hydroxylated α-Al2O3(1-102), with 4.1 terminal OH and 4.1 bridging OH per nm², surface Al atom (bonded to 5 O, and to S of the adsorbate; 1.6 Å below the adsorbate-free surface's top heavy atom) beside reacted H2S (split into SH (on Al) and H (on O)), coverage 0.82 per nm²; r2SCAN on r2SCAN+rVV10 geometries (remark: other products may be lower); Bader charge of Al (ground state): 2.48 e; Bader charge of Al (with the core hole, counting its charge): 2.77 e
HfN [#225], added Al atom, having replaced one N by kick-out, that N pushed off its site; DFT-r2SCAN; Bader charge of Al: 0.02 e; magnetic moment of Al: 0 μB; relaxation volume: 24.0 Å³; shortest Al-N distance: 1.76 Å
Ta4N3 [#139], Al dopant on a Ta site, defect rock-salt structure with ordered vacancies, lowest of the crystallographically distinct sites; DFT-r2SCAN; Bader charge of Al: 2.28 e; magnetic moment of Al: 0 μB; relaxation volume: -3.2 Å³; shortest Al-N distance: 2.04 Å
bare, unpassivated (10-10) AlN, surface Al atom (bonded to 3 N, and to O of the adsorbate; level with the adsorbate-free surface's top heavy atom; Al-N 1.83 to 1.94 Å, Al-adsorbate O 1.90 Å) beside intact adsorbed CoCp(CO)2, adsorption density 1.08 nm⁻²; r2SCAN on r2SCAN+rVV10 geometries; Bader charge of Al (ground state): 2.41 e; Bader charge of Al (with the core hole, counting its charge): 2.66 e
NbSi2 [#180], Al diffusing interstitially; DFT-r2SCAN; Bader charge of Al (at the transition state): 1.84 e; magnetic moment of Al (at the transition state): 0 μB; relaxation volume (at the transition state): 18.6 Å³; shortest Al-Si distance (at the transition state): 2.24 Å; shortest Al-Nb distance (at the transition state): 2.58 Å
amorphous Ta2O5 with 4.7 OH per nm², Al atom (in C3H7AlO; bonded to O, and to 3 O of the surface) of the adsorbed product of the step O-H* + O-AlMe(OiPr)* → (O)2Al(OiPr)* + CH4 (earlier: AlMe2(OiPr) monomer binds at O-H and loses Me as CH4), coverage 0.79 per nm²; r2SCAN on r2SCAN+rVV10 geometries (remark: one small patch, and a learned potential made the glass; the surface is metastable, as it has a lower form; the product may have lower forms); Bader charge of Al (ground state): 2.48 e; Bader charge of Al (with the core hole, counting its charge): 2.96 e; adsorbate's gain of Bader electrons with the core hole (which overstates the charge transfer): 0.36